First-principles data

| Crystal | Case | Theory | Zr-F distance of the newly formed bond in the product [angstrom] |
|---|---|---|---|
| hydroxylated m-ZrO₂(1̄11) (4.5 bridging OH nm⁻²) | etch step *Zr + *OH + HF(g) + HF(g) → *Zr-F + HF(g) + H2O(g) (HF turning OH into H2O, with a second HF as the proton's relay), 1.33 nm² cell | r2SCAN+rVV10 | 1.98 |